compound  symmetry  system  theory  remark  result
fluorine at a coherent Σ3 (111)[1-10] twin boundary in face-centered cubic aluminum  -  1.21 at/nm² of solute  PBEsol  the same calculation in r2SCAN missed its lab check; the solute's site lies off the boundary plane  segregation energy at the most stable site, relative to the most stable site in bulk Al (negative = bound) -0.04 eV
Al(Me-AMD)I2 adsorbed on Al/Sc-terminated Al<sub>3</sub>Sc(111)  -  Me-amd: N,N'-dimethylacetamidinate  optB88-vdW//rev-vdW-DF2  the same calculation in rev-vdW-DF2 missed its lab check on binding energies; an adsorbate has partly split; some starts fell apart, so it may be short-lived  harmonic ΔG<sub>ads</sub> at 400 °C, 10 Pa 0.00 eV
reaction Al(CH3CH(CH2)CH3)2Cl* → Al(CH3CH(CH2)CH3)Cl* + CH3CH(CH2)CH3* on Al/Cu-terminated θ-CuAl2(101)  -  -  harmonic transition-state theory on r²SCAN+rVV10//rev-vdW-DF2  the same calculation in rev-vdW-DF2 missed its lab check on barriers  200 °C forward rate constant, log10(k/s⁻¹) 8.9; 300 °C forward rate constant, log10(k/s⁻¹) 9.5; 400 °C forward rate constant, log10(k/s⁻¹) 10.0; log10 of the site-normalized backward rate constant in s⁻¹ at unit coverages, 300 °C 8.4; base-10 logarithm of the reactive sticking coefficient at 300 °C 0.0
Ga7AlAs8  F-43m  Zr on Ga's site, an ordered alloy, on the 24g site with 4 As neighbours at a mean 2.46 Å  r²SCAN with HSE06 band edges  this method missed its lab check on levels  zero-phonon line for hole capture in charge state 0 1.09 eV; d<sub>FC</sub> (hole capture, initial charge state 0) 0.08 eV; luminescence band width at 300 K for capture of a hole by the defect with charge 0 0.15 eV
Mo  Im-3m  cleavage through a sheet of Al on Mo sites in the (100) plane, 2.52 Al per nm² or 1 per 4 primitive cells of the plane, neutral cell, cut between atomic planes 1.58 Å apart  RPBE on rescaled r²SCAN geometries  the same calculation in r2SCAN missed its lab check; may be of another magnetic state  change in relaxed ideal work of fracture per Al atom (energy at the new surface minus that in the bulk, negative if embrittling) -1.16 eV; relative change in relaxed cleavage energy compared with the pristine crystal -7.8 %
reaction RhCl(CO)2* → Rh(CO)2* + Cl* on Si-terminated MnP-type RhSi(011) (axes b < a < c) precovered with 7.6 CH3 per nm²  -  lateral cell area: 1.58 nm²  r²SCAN+rVV10//rev-vdW-DF2  the same calculation in rev-vdW-DF2 missed its lab check on clean surfaces' barriers; the surface itself rearranges; the layer rearranges into a higher form than its reference, and a lower one may exist; the barrier may be too high, as the path starts above the reactants' lowest state; the search may have missed a lower arrangement of the layer  E<sub>TS</sub> − E<sub>IS</sub>, with the adsorbed reactant as initial state 0.58 eV
non-crystalline In-Zn oxide of metal composition In:Zn = 2:1  -  O atom (bonded to 2 In and 2 Zn; 2.90 Å from the defect) at an O vacancy (charge 0; the missing O was bonded to 2 In and 1 Zn; nearest metals In at 1.5 Å, In at 1.9 Å, Zn at 2.1 Å, Zn at 3.6 Å and In at 3.6 Å)  r2SCAN  such values missed their lab check; a learned potential made the glass; includes a lasting rearrangement of the glass  ¹⁷O C_Q 1.42 MHz; asymmetry η<sub>Q</sub> of the quadrupole coupling tensor 0.67
acid hydrolysis of the Ge–Si bond in the SiGe cluster model Ge(SiH<sub>3</sub>)<sub>3</sub>-SiH<sub>3</sub> by aqueous H<sub>3</sub>O⁺  -  microsolvated by 3 additional H2O, c(etchant) = 1 mol/L, dissociative path  ωB97M-V/C-PCM//B3LYP-D4  this method missed its lab check; ωB97M-V's barriers for Ge and SiGe are far above those from measured etch rates  ΔG‡(25 °C, largest rise from reactants or any earlier minimum) 208.1 kJ/mol; log10 of the per-bond transition state theory rate in s⁻¹ at 25 °C in 1 M etchant -23.7
hydroxylated rutile SnO<sub>2</sub>(110) (4.7 terminal OH nm⁻², 4.7 bridging OH nm⁻²)  -  reaction O-H* + Hf(NMe2)4 → O-Hf(NMe2)3* + HNMe2 (first ligand exchange), lateral cell area of 1.29 nm²  r²SCAN+rVV10  not checked against measurements; sensitive to the slab's thickness  energy change from separated reactants to products still adsorbed on the surface -2.20 eV
TaN  P-62m  S migration by the interstitial mechanism, at rest S takes a site of N and pushes that atom out, in the fastest direction, along [001], under 1 bar of S2, as if the solution stayed dilute and no compound formed  RPBE + harmonic transition-state theory on rescaled r²SCAN geometries and vibrations  not checked against measurements; the small cell strains the interstitial, raising its energy; the small cell strains the saddle, raising its energy; one saddle of the network is mostly a move of host atoms, with an assumed prefactor; a lower path may have been missed  common logarithm of the permeability coefficient in atoms per metre per second at 100 °C -94.1; common logarithm of the permeability coefficient in atoms per metre per second at 400 °C -44.7; common logarithm of the permeability coefficient in atoms per metre per second at 800 °C -21.8
a free-standing (100) film of 6 cation layers cut from rutile (P42/mnm) GeO2  -  2×2 cell, with 3 H2O taken up on each face per 51 Å² cell  r²SCAN+rVV10  not checked against measurements  out-of-plane distance between metal-ion layers 1 and 2, numbered from each free surface and averaged over the two 2.216 angstrom; out-of-plane distance between metal-ion layers 2 and 3, numbered from each free surface and averaged over the two 2.208 angstrom; out-of-plane distance between metal-ion layers 3 and 4, numbered from each free surface and averaged over the two 2.207 angstrom
a regular O atom near the interface of GeO2 on Ge(001)  -  0.6 Å into the amorphous GeO2 from interface 1, total charge +1, reaction: H in a bond of the channel → H on the interface's O  r2SCAN  one path at one site in one model; an end point may not be fully relaxed; more than one step, with one saddle converged; the reactants have a lower arrangement; not checked against measurements  E<sub>a</sub> (forward) 0.74 eV
interstitial Ca in amorphous In<sub>2</sub>O<sub>3</sub>  -  +2 charge state, Fermi level at the middle of the gap, averaged over supercells using the most stable site in each  HSE06 on r²SCAN geometries  not checked against measurements; a learned potential made the glass  incorporation energy relative to an isolated Ca atom -7.75 eV
bare Cu(110) surface  -  ordered monolayer of the carboxylic acid C9H18O2 (R-COOH → RCOO* + ½ H2, R = octyl)  r²SCAN+rVV10 on rev-vdW-DF2 geometries  this kind of calculation missed its lab check  molecular areal density of lowest energy per molecule (candidates 3.72, 4.46 and 5.58) 4.46 molecules/nm²
gas-phase ion-pair formation e⁻ + GeH(NMe2)2 → GeH(NMe2)⁻ + NMe2⁺ (rearranged) + e⁻  -  -  PBE0-D3(BJ)//ωB97X-D3(BJ)  not checked against measurements  thermodynamic threshold (T = 0 K) 6.84 eV
InGaZnO4 (R3m) with P on 11.1% of the Zn sites (1.4×10²¹ cm⁻³)  -  crystal with Ga and Zn in separate layers, periodic array of neutral dopants, at the undoped r2SCAN lattice, site symmetry m, no spin-orbit coupling  r2SCAN  not checked against measurements; the host is distorted throughout the cell; another form is close in energy, and other methods may prefer it; the valence band edge is ill-defined  doping shift ΔE<sub>v</sub> of the lowest-energy component of the split VB edge -0.258 eV; spectral weight of the lowest VBM-derived level 17 %; change in energy with doping of the next-to-lowest level arising from valence band edge splitting 0.024 eV; spectral weight of the second-lowest sublevel of the split valence band edge 21 %; doping-induced energy shift of the 3rd-lowest sublevel of the split valence band edge 0.196 eV; spectral weight of the third-lowest level into which the valence band edge splits 15 %
c-silicon  -  defect pair of substitutional Bi and substitutional Zn, charge 0, spin 1/2, about Cs symmetry, nucleus: Si with 3 Si at 2.33 to 2.35 Å and 1 Bi at 2.63 Å, 6.25 Å from the atom with the most spin  HSE06  probably depends on the cell's size  atomic spin population (Voronoi partitioning) 0.026 electrons; PAW-sphere p spin population of the atom 0.011 electrons
the reaction NiCp(NO)* → Ni(cyclo[CCHCHCHCH])(NO)* + H* on Si-terminated NiSi2(111) precovered with 2.6 N(CH3)2 per nm²  -  1.15 nm² cell  r²SCAN+rVV10//rev-vdW-DF2  the same calculation in rev-vdW-DF2 missed its lab check on clean surfaces' barriers; the barrier may be too low, as DFT didn't follow the whole path  E<sub>TS</sub> − E<sub>IS</sub>, with the adsorbed reactant as initial state 1.44 eV; E<sub>a</sub>,app (from the gas-phase reactant) -0.06 eV
lone Zn adatom on bare wurtzite ZnO(10-10)  -  -  transition-state theory on PBEsol with r²SCAN+rVV10's prefactor  the same calculation in r2SCAN+rVV10 missed its lab check on barriers  hopping rate per path in the second easiest direction at 25 °C 37000 s⁻¹; hopping rate per path in the second easiest direction at 100 °C 1.6e+06 s⁻¹; hopping rate per path in the second easiest direction at 250 °C 1.2e+08 s⁻¹; hopping rate per path in the second easiest direction at 400 °C 1.3e+09 s⁻¹
amorphous InGaZnO4 of low density (5.53 g/cm³)  -  O atom (of a hydroxyl; neighbours Zn at 2.05 Å (which has 5 O), In at 2.22 Å (6 O), In at 2.25 Å (6 O); H at 0.967 Å; 0.97 Å from the defect) at interstitial H (charge +1; as a hydroxyl; nearest metals Zn at 2.6 Å, In at 2.7 Å, In at 2.8 Å, Ga at 3.2 Å and Ga at 3.2 Å)  r²SCAN with a full core hole  such values missed their lab check; a learned potential made the glass; includes a lasting rearrangement of the glass  oxygen K-edge absorption threshold shift ΔE relative to the same atom in the absence of the defect 1.74 eV; O K-edge absorption centroid shift relative to the same atom without the defect 0.79 eV
wurtzite cadmium selenide  -  Nb substitutional on Cd  r²SCAN+rVV10  -  d<sub>NN</sub>(Nb–Se) at q = +1 2.56 angstrom; Δr(Nb) from the lattice site, q = +1 0.04 angstrom
amorphous Zr<sub>41</sub>Si<sub>11</sub>N<sub>48</sub> with one Zr atom replaced by Ta  -  averaged over the different sites  RPBE on r²SCAN geometries  not checked against measurements; a learned potential made the glass; the electronic state varies in some hops; sites were chosen for an easy hop of the host's atom  energy barrier for hopping into an adjacent Zr vacancy 2.09 eV; activation energy of the vacancy hop relative to that of Zr itself (difference in barriers minus vacancy binding) 0.24 eV
OH-covered a-HfO<sub>2</sub> with 6.7 OH nm⁻²  -  reaction O-H* + TaCl5 → O-TaCl4* + HCl (first ligand exchange), lateral cell area of 1.19 nm²  HSE06-D3(BJ)//r²SCAN+rVV10  not checked against measurements; one patch of a glass that a learned potential made; other bonds change too  energy of adsorption before reaction, with negative values for bound states -2.63 eV
non-crystalline In-Ga oxide of metal composition In:Ga = 2:1  -  O atom (neighbours In at 2.03 Å (which has 4 O), In at 2.04 Å (4 O), In at 2.12 Å (6 O); 1.82 Å from the defect) at an O vacancy (charge +2; the missing O was bonded to 3 In and 1 Ga; nearest metals In at 2.3 Å, Ga at 2.4 Å, In at 2.5 Å, In at 3.2 Å and Ga at 3.5 Å), broadening = 1 eV, energy calibrated to expt. ZnO peak  r²SCAN with half a core hole  such values missed their lab check; a learned potential made the glass  O K-edge absorption threshold (taken at a cross-section of 0.25 Mb) 531.53 eV; O K-edge XAS centroid (528–548 eV) 538.46 eV; O K-edge XAS peak position (1st of 4 peaks) 533.5 eV; absorption peak position E<sub>peak</sub> at the O K edge (peak 2 of 4) 537.4 eV; hν at O K-edge XAS peak 3 of 4 543.1 eV; O K-edge XANES peak energy (peak 4 of 4) 545.2 eV
thermal ALD of Mo2N on Mo/N-terminated β-Mo2N(001) from Mo(C6H6)2, then N2H4  -  doses: 10 Pa for 2 s then 100 Pa for 10 s, with 5 s purges  a mean-field microkinetic model on optB88-vdW//rev-vdW-DF2 (worse than guessing on published processes)  this model missed its lab check; the model lacks some of a nitride's states, so a lack of growth may be false; the model has no sink for the precursor's carbon, so any that stays limits growth; saturation is unsure, as dense layers rebuild the surface; no growth of Mo2N, with solid C favoured; that may be false, as this functional puts deposition too far uphill  net growth per cycle of molybdenum at a deposition temperature of 400 °C 0.00 atoms/nm²; net growth per cycle of nitrogen at a deposition temperature of 400 °C 0.00 atoms/nm²
hydroxylated anatase TiO2(001), with 4.7 terminal OH per nm²  -  C atom (bonded to 3 H and C) of intact adsorbed HexSH, coverage 0.78 per nm²  r²SCAN ΔSCF on r²SCAN+rVV10 geometries  its lab check passed, but had no case like this; the real surface's full reconstruction is left out  E<sub>B</sub>(C 1s) (adsorbate-free surface E<sub>vac</sub> = 0, calibrated to one experimental line) 289.79 eV
amorphous indium gallium zinc oxide with an atomic ratio of In:Ga:Zn = 3:2:1  -  O atom (bonded to 1 In and 2 Ga; 2.78 Å from the defect) at an O vacancy holding two H (charge +2; as one H on metal and a hydroxyl; the missing O was bonded to 2 In and 1 Ga; nearest metals In at 2.0 Å, In at 2.1 Å, Ga at 2.8 Å, Ga at 3.0 Å and Ga at 3.4 Å)  r2SCAN  such values missed their lab check; a learned potential made the glass  ¹⁷O C_Q 5.15 MHz; asymmetry η<sub>Q</sub> of the quadrupole coupling tensor 0.86
the reaction Ru(CH2CHCHCH2)(PhEt)* → Ru(CH2CHCHCH)(PhEt)* + H* on Ru(0001) precovered with 10.1 H per nm²  -  1.59 nm² cell, PhEt: ethylbenzene  optB88-vdW//rev-vdW-DF2  the same calculation in rev-vdW-DF2 missed its lab check on clean surfaces' barriers; the search may have missed a lower arrangement of the layer  E<sub>a</sub>,app (from the gas-phase reactant) -2.01 eV; E<sub>TS</sub>(covered) − E<sub>TS</sub>(clean), both relative to the gas phase 0.85 eV
bixbyite indium(III) oxide  Ia-3  Pb substitutional on In, In site with C2 symmetry, charge state +1, free-carrier scattering neglected, defect concentration 1 × 10²⁰ cm⁻³  PBEsol (partly with r²SCAN force constants) + T-matrix and Boltzmann transport  the same calculation in r2SCAN missed its lab check on dopants that give free carriers; the defect's scattering is probably a little low  k<sub>L</sub> (T = 300 K, boundary scattering length 20 nm) 3.43 W/(m·K); k<sub>L</sub> (T = 300 K, boundary scattering length 100 nm) 5.64 W/(m·K); k<sub>L</sub> (T = 300 K, boundary scattering length 1000 nm) 9.39 W/(m·K)
non-crystalline Ga-Zn oxide of metal composition Ga:Zn = 1:2  -  Zn atom (bonded to 4 O; 2.49 Å from the defect) at interstitial H (charge +1; as a hydroxyl; nearest metals Zn at 2.5 Å, Zn at 2.5 Å, Zn at 2.5 Å, Zn at 2.8 Å and Zn at 2.8 Å)  HSE06 on r²SCAN geometries  such values missed their lab check; a learned potential made the glass  C_Q(⁶⁷Zn) 18.5 MHz
Ir(111)-(2×2)-O (θ = 1/4, fcc sites)  -  Br atom (bonded to 3 Ir of the surface) of reacted TiBr4 (split into Br3Ti (on Ir and O) and Br (on Ir)), adsorbate coverage of 0.98 per nm²  r²SCAN ΔSCF on r²SCAN+rVV10 geometries  its lab check passed, but had no case like this; other products may be lower  Br 3d5/2 binding energy (referenced to the Fermi level, calibrated to one measured line) 68.96 eV
wurtzite ZnO co-doped with Na (4.17% of cation sites) and In (4.17% of cation sites)  -  zero pressure, single Zn<sub>44</sub>Na<sub>2</sub>In<sub>2</sub>O<sub>48</sub> SQS realization, lowest switching path found with all atoms free to move independently, 48 f.u.  r²SCAN+rVV10  not checked against measurements  barrier height for polarization switching 58.5 meV per formula unit